Simulation summary

| Crystal | Symmetry | System | Functional | Remark | Result |
|---|---|---|---|---|---|
| TiV₃O₈ | Cmmm | N substitutional on O (N(O)) (site 1 of 3), 1 of 16 replaced | DFT-PBE | - | substitution energy 2.94 eV |
| Ba₃ZrSnO₇ | I4mm | neutral O vacancy (V(O)) (next to 1 Sn), 24-atom supercell, referenced to the pure elements | SevenNet-0 (machine-learned potential) | - | formation energy 4.51 eV |
| WMoS₂Se₂ | Cm | sheet, 2 monolayers | HSE06@PBE | doubtful | ionization energy 5.39 eV |
| BeZn3S3Se | R3m | (11-20) surface, 3.8 Å film | DFT-PBEsol | - | surface energy 0.35 J/m² |
| ordered Mg₀.₂Zn₀.₈O(100) surface | C2/m | 4.3 Å thick film | rigid-ion Morse (force field) | - | surface energy 2.88 J/m² |
| Cu₃Se₂ | Cmm2 | I substitutional on Se (I(Se)) (8-fold site), 1 of 12 replaced | DFT (LDA) | - | density of states within about 0.4 eV of the Fermi level 0.447 states/eV per atom |
| MnCoNi₂(110) surface | F-43m | 7.9 Å thick film | DFT-PBEsol | - | work function 4.73 eV |
| HfTiGe₂O₈ | Immm | - | HSEsol | doubtful: it includes the strain energy of another functional's geometry | energy of mixing from TiGeO4 and HfGeO4 in the Cmmm structure 7.050 meV/atom |
| TaNbN2 | Imm2 | (100) surface, 8.7 Å film | DFT (LDA) | doubtful: it includes the strain energy of another functional's geometry | surface energy 3.95 J/m² |
| In2TeSe | P63mc | Sn substituting for In (next to 1 In and 3 Te), 1 in 16 | DFT (LDA) | doubtful: it includes the strain energy of another functional's geometry | substitution energy 0.83 eV |
| Sb₂S₃ (antimony sulfide) | R-3m | sheet, 1-layer | r²SCAN+D3(BJ) | - | ionization energy 5.93 eV |
| CsI₃ (cesium triiodide) | Pnma | S substitutional on I (S(I)) (4-fold site), 1 of 24 replaced | DFT-PBEsol | - | net spin moment of the cell 1 μB; largest spin moment on one atom 0.238 μB |
| PtPdGeSi | Pmc21 | (010) surface, 12.3 Å film | DFT-PBE | - | density of states within about 0.2 eV of the Fermi level 0.460 states/eV per atom |
| GaAlN2 | R-3m | - | HSE06@PBE | - | calculated smallest direct gap 4.170 eV |
| CoSO | P3m1 | sheet, 2 monolayers | rev-vdW-DF2 | doubtful | work function 5.70 eV |
| bcc chromium metal | - | - | DFT (r2SCAN) | doubtful | density of states within about 0.4 eV of the Fermi level 0.678 states/eV per atom; Drude plasma energy (mean over directions) 6.990 eV; resistivity times mean free path, ρλ (mean over directions) 6.311 10⁻¹⁶ Ω m² |